Simulation summary

Compound & Symmetry & System & Method & Remark & Result \\
\hline
orthorhombic Pmc2₁ MgZnO$_2$ with Ge at 1.3×10²¹ cm⁻³ on 6.25% of Zn sites & - & ordered alloy, neutral dopant supercell, cell not relaxed after doping (undoped r2SCAN lattice), m site, no spin-orbit & LAK on r2SCAN geometries & not checked against measurements; another form is close in energy, and other methods may prefer it; one dopant per cell can't show mixed charge states & number of free carriers per dopant in the host's bands 0.00 \\
surface step SiH$_3$CH$_3$(ads) → CH$_3$(ads) + SiH$_3$(ads) on Ni/Si-terminated NiSi(111) with a preadsorbed iPr-amd coverage of 1.3 nm⁻² & - & 1.54 nm² cell, iPr-amd: N,N'-diisopropylacetamidinate & r2SCAN+rVV10//rev-vdW-DF2 & the same calculation in rev-vdW-DF2 missed its lab check on clean surfaces' barriers; the clean surface was searched harder than the layer; only an estimate, as no saddle converged; the clean surface's cell may differ in width; it binds differently on the clean surface & energy of the transition state less that on the clean surface, both relative to the gas -0.22 eV \\
tetragonal P4mm KNbO$_3$(001) slab between two Rh-terminated RhAl(001) contacts held at the same potential & - & NbO$_2$-terminated bottom, KO-terminated top, 16 cation monolayers, CsCl-prototype RhAl electrodes strained to match the film, abrupt single-domain supercell, polarization pointing toward the top electrode & r2SCAN+rVV10 & the same calculation in HSE06 missed its lab check; the electrode is strained by up to 5.6%; sensitive to the k-mesh; carriers spilled into the film in r2SCAN+rVV10, so barriers and fields reflect a pinned band edge, not the interface & electron barrier (interface that the polarization points away from) -0.02 eV; electron barrier (interface that the polarization points toward) -0.24 eV; hole barrier (interface that the polarization points away from) 2.00 eV; hole barrier (interface that the polarization points toward) 2.22 eV \\
corundum (Al$_2$O$_3$) & - & complex of substitutional germanium on the aluminum site and substitutional zirconium on the aluminum site, lowest-energy structure taken separately for each charge & HSE06 & not checked against measurements & relaxation volume (charge 0) 20.0 Å³; slope of the formation energy with tensile biaxial strain in the (001) plane (charge 0) -564 meV/%; slope of the formation energy with tensile strain under uniaxial stress along [100] (charge 0) -198 meV/% \\
ZrHfO$_4$ & P$\bar{1}$, No. 2 & substitutional scandium on the hafnium site, ordered alloy & HSE06 & less sure for a partly filled d or f shell; the host's gap may be too narrow; not checked against measurements & transition level above valence band (+1/-1) 0.96 eV; transition level below conduction band (+1/-1) 4.48 eV \\
H diffusion toward the surface at the Si-terminated (011) face of RhSi in the MnP-type structure & - & with b < a < c, 10.1 H/nm² adsorbed layer (8 per cell), its most weakly bound atom going from the lowest-energy site at depths up to 2.15 Å to the lowest-energy site on the surface, the rest of the layer staying on the surface & RPBE on rescaled rev-vdW-DF2 geometries & not checked against measurements & overall barrier (without zero-point energy) 0.12 eV \\
gas-phase proton-transfer reaction SiHClI$_2$ + HI → SiHI$_3$ + HCl & - & - & CCSD(T)//ωB97X-D3(BJ) & - & reaction enthalpy at 298 K 10.8 kJ/mol \\
restructured clean m-ZrO$_2$(001) after adsorption of 16.8 HF molecules per nm² & - & in-plane supercell area: 1.07 nm2 & r2SCAN+rVV10 & a rebuilt layer, which a real surface needn't reach & mean Bader charge before the modification (surface Zr bonded to 3 F of the added atoms) 2.62 e; mean Bader charge after the modification (surface Zr bonded to 3 F of the added atoms) 2.77 e; mean length of the intact back bonds to O before the modification (surface Zr bonded to 3 F of the added atoms) 2.153 Å; mean length of the intact back bonds to O after the modification (surface Zr bonded to 3 F of the added atoms) 2.154 Å \\
Ni in place of one Si atom in the top plane of the Co/Si-terminated CoSi2(110) surface & - & Ni relaxes off the site & rev-vdW-DF2 & metastable, as the impurity lies lower away from the site & height of Ni above the clean surface's top atoms -1.88 Å; displacement of Ni from the lattice site 2.26 Å; distance from Ni to the nearest Si 2.38 Å; distance from Ni to the nearest Co 2.56 Å; Bader charge of Ni -0.19 e; largest displacement of a host atom 0.27 Å \\
formation of Re(SiH$_2$Cl)Cl$_4$ from ReCl$_5$ and SiH$_2$ via gas-phase insertion & - & - & ωB97X-D3(BJ) & the bond is only partly broken in the product & reaction entropy at 298 K and 1 bar -150.5 J/(mol K); zero-point contribution to the reaction enthalpy 17.2 kJ/mol \\
amorphous Ta2O5 with 4.7 OH per nm² & - & etch step HF(g) → F (on 1 Ta) + H (on 1 OH) (HF splitting its H-F bond, starting over Ta and O), 1.27 nm² cell & HSE06-D3(BJ)//r2SCAN+rVV10 & one patch of a glass that a learned potential made; the surface is metastable, as it has a lower form & calculated gap of the thin slab with its surface states (before the step) 4.80 eV; highest occupied level of the slab (before the step, relative to vacuum) -7.42 eV; lowest unoccupied level of the slab (before the step, relative to vacuum) -2.62 eV; calculated gap of the thin slab with its surface states (at the transition state) 4.80 eV; calculated gap of the thin slab with its surface states (with the products adsorbed) 4.80 eV \\
wurtzite BeO & P6$_3$mc, No. 186 & complex of substitutional lithium on the beryllium site and a missing beryllium atom, lowest-energy structure taken separately for each charge & DD-r2SCAN & not checked against measurements & lowest principal value of the elastic dipole (positive if it expands the crystal) (charge 0) 10.1 eV; middle principal value of the elastic dipole (positive if it expands the crystal) (charge 0) 12.3 eV; highest principal value of the elastic dipole (positive if it expands the crystal) (charge 0) 12.8 eV \\
amorphous In-Zn oxide (In:Zn = 2:1) & - & O atom (bonded to 2 In and 2 Zn at 2.02 to 2.19 Å), defect-free, quenched sample 7 & LAK on r2SCAN geometries & such values missed their lab check; a learned potential made the glass & quadrupole coupling C_Q of ¹⁷O -1.72 MHz \\
O_As near the Al$_2$O$_3$/As-terminated In$_{0.5}$Ga$_{0.5}$As(001) interface & - & depth 4.4 Å into In$_{0.5}$Ga$_{0.5}$As from interface 1 (top As-terminated In$_{0.5}$Ga$_{0.5}$As(001)/Al$_2$O$_3$ interface), bonded to 2 Ga and 2 In & HISS & one site in one model; includes a wider rearrangement of the stack; the same calculation in HSE06 missed its lab check & transition level above valence band of In0.5Ga0.5As (+1/-1) 0.60 eV \\
HfOF$_2$ in the amorphous phase & - & ligand transfer F* + Sn(acac)2 → acac* + SnF(acac), which hands acac to a top Hf atom (originally bonded to 6 F), in-plane supercell area: 1.39 nm2 & r2SCAN+rVV10 & one site of one small amorphous model & O-Hf distance at the transition state (a bond that the reaction forms) 2.17 Å; Sn-F distance at the transition state (a bond that the reaction forms) 3.13 Å; Sn-O distance at the transition state (a bond that the reaction breaks, shorter of two) 2.31 Å; Sn-O distance at the transition state (a bond that the reaction breaks, longer of two) 2.37 Å; F-Hf distance at the transition state (a bond that the reaction breaks) 1.91 Å; lower bound on the transition state's imaginary frequency 53 cm-1 \\
bare Ir(111) & - & ordered monolayer of the sulfonic acid C18H38O3S (R-SO3H → RSO3* + ½ H2, R = octadecyl) & BEEF-vdW on rev-vdW-DF2 geometries & not checked against measurements; a thicker slab probably binds a little more strongly; a small difference, which magnifies errors & reaction energy per added molecule (on going from 3.93 to 4.49 per nm², negative if favourable) -0.7 eV; reaction energy per added molecule (on going from 4.49 to 5.24 per nm², negative if favourable) 0.1 eV \\
reaction Cu(hfac)2* → Cu(CF3C(O)CC(CF3)O)(hfac)* + H* on Al/Cu-terminated θ-CuAl2(101) & - & hfac: hexafluoroacetylacetonate & harmonic transition-state theory on optB88-vdW//rev-vdW-DF2 & the same calculation in rev-vdW-DF2 missed its lab check on barriers; the surface itself rearranges; the barrier may be far too high, as the path may not begin at the reactant's lowest pose; it probably has a faster way to split & log10 of the backward rate constant in s⁻¹ (300 °C, per site at unit coverages) 4.6; log10 of the reaction probability per collision from the gas (300 °C) 0.0 \\
cubic BN (F-43m) with Zn at 1.56% of the B positions and a dopant density of 1.3 × 10²¹ /cm³ & - & periodic charge-neutral doping, pristine r2SCAN lattice constants, SOC not included & LAK on r2SCAN geometries & not checked against measurements; its carriers are neither clearly free nor bound; the valence band edge is ill-defined & calculated mean energy of the majority-spin impurity band in the gap (above the valence band edge) 0.10 eV; calculated bottom of the majority-spin impurity band in the gap (above the valence band edge) -0.02 eV; calculated top of the majority-spin impurity band in the gap (above the valence band edge) 0.27 eV; filling of the majority-spin impurity band in the gap 100 %; share on Zn of the majority-spin impurity band in the gap 16 %; share on Zn's neighbors of the majority-spin impurity band in the gap 33 % \\
C/TiSi(210) (Si–Ti-terminated surface) & - & axes b < c < a, 1.0 C atoms/nm², most stable site & BEEF-vdW on rescaled rev-vdW-DF2 geometries & the same calculation in rev-vdW-DF2 missed its lab check on pure metals & adsorption energy (C taken from gaseous CH4 minus 2 H2, negative if exothermic) 2.34 eV \\
a shorted capacitor of polar (Pca21) Hf0.5Zr0.5O2 (111) between Pt(111) electrodes & - & 6 cation planes thick, ordered alloy, fcc Pt strained to fit the film, abrupt single-domain model, polarization counted from cubic fluorite, with 1/2 H added for each outermost cation at its top interface, polarized toward the top interface & r2SCAN+rVV10 & not checked against measurements & mean out-of-plane polar cation-anion offset in the bulk 0.17 Å \\
amorphous Ga-Zn-O with Ga:Zn = 2:1 & - & O atom (bonded to 1 Ga and 2 Zn; to 2 Ga and 2 Zn without the defect; 3.68 Å from the defect) at interstitial H (charge +1; as a hydroxyl; nearest metals Zn at 2.3 Å, Ga at 2.4 Å, Ga at 2.9 Å, Zn at 3.0 Å and Ga at 3.1 Å) & r2SCAN & such values missed their lab check; a learned potential made the glass; includes a lasting rearrangement of the glass & quadrupole coupling C_Q of ¹⁷O -3.66 MHz; field-gradient asymmetry η 0.75 \\
Ta$_2$C & P$\bar{3}$m1, No. 164 & substitutional platinum on the tantalum site & PBEsol on r2SCAN geometries & not checked against measurements & solution energy (against bulk Pt and bulk Ta) 2.14 eV \\
amorphous InGaZnO4 (cooled at 3 K/ps) & - & O atom (bonded to 4 In and 1 Zn; 2.88 Å from the defect) at an O vacancy with one H 2.3 Å away (charge -1; as H on metal; the missing O was bonded to 2 In and 1 Ga; the metals nearest to the vacant site are Ga at 1.4 Å, In at 1.8 Å, In at 2.2 Å, Ga at 3.3 Å and Zn at 3.5 Å) & r2SCAN & not checked against measurements; a learned potential made the glass; metals trap two of the electrons, and in HSE06 such forms are almost never as stable as charge +1; without the cell's charged background, about 0.2 eV higher per unit of positive charge; with the core hole its sign may differ & initial-state O 1s binding-energy shift (relative to its element's mean in the defect-free film) 0.09 eV; initial-state O 1s binding-energy shift (relative to the same atom without the defect) 0.02 eV \\
N$_2$H$_4$ decomposition (N$_2$H$_4$* → 2 NH$_2$*) on Rh(111) predosed with 1.9 EtCp per nm² & - & periodic surface cell of 1.57 square nanometres & harmonic transition-state theory on optB88-vdW//rev-vdW-DF2 & the same calculation in rev-vdW-DF2 missed its lab check on clean surfaces' barriers; any barrier to entering the layer is left out & log10 of the reaction probability per collision from the gas (300 °C, if the layer doesn't block it) 0.0 \\